HSE06 on r²SCAN geometries gives an O atom (bonded to 3 In and 1 Zn; 2.60 Å from the defect) at an O vacancy (charge +2; the missing O was bonded to 3 In; nearest metals In at 2.3 Å, In at 2.4 Å, In at 3.0 Å, Ga at 3.5 Å and In at 3.6 Å) in low-density a-InGaZnO4 model with ρ = 5.53 g·cm⁻³ (remark: such values missed their lab check; a learned potential made the glass; includes a lasting rearrangement of the glass) a quadrupole coupling C_Q of ¹⁷O of 2.91 MHz.